DFT results

Calculations on ZnCd2F2Br4 (I4/mmm) with LDA yield a volume of 28.6 Å^3/atom.
Calculations on the (010) facet of Ga2Al3P2As3 (Cm) (5.9 Å thick film) with SCAN yield an ionization energy of 5.60 eV.
With GGA-PBEsol, we obtain for a neutral As vacancy in Al2SbAs (P-4m2) (32-atom cell) an average outward displacement of the defect's nearest neighbors of -0.342 Å and a greatest distance moved by any host atom of 0.545 Å.
With WC, we obtain for the (111) facet of fcc Ba (10.7 Å thick film) (remark: doubtful) an average DOS within approximately ±0.2 eV of the Fermi level of 1.982 states/eV per atom.
With PBE0, we obtain for TiSiO4 (P-6m2) a calculated widest band gap in the vicinity of the Fermi level of 6.548 eV and a calculated energy gap between occupied and unoccupied states of 6.548 eV.
Calculations on a Pb-on-Al substitution in In2AlGaO6 (R3) (site fraction 1/4) with GGA-PBE (remark: doubtful) yield a net μ_spin per cell of 0.481 Bohr magnetons and a maximum atom-resolved spin moment of 0.061 Bohr magnetons.
With GGA-PBEsol, we obtain for a Cd-on-Mg substitution in MgLu2S4 (I41/amd) (site fraction 1/4) an energy of substitution of 1.62 eV.
With LDA, we obtain for the (11-20) facet of GaAlNAs (P3m1) (3.6 Å thick film) a calculated VBM–CBM gap of 2.20 eV.